Formula; Space group; Case; Theory; Result
rhombohedral TiVO3; R-3, rhombohedral; (11-20) biaxial strain, ε = -1%; PET-OMat-S (machine-learned potential); "strain energy Es 1.687 meV atom⁻¹; average in-plane stress (tensile positive) -2.418 GPa"
germanium(II) sulfide (GeS); -; 2D sheet, in-plane uniaxial ε = +2.4%, ⊥ shortest lattice translation; LDA; "strain energy Es 0.584 meV atom⁻¹; uniaxial stress as force per unit width (positive for tension) 0.202 N/m"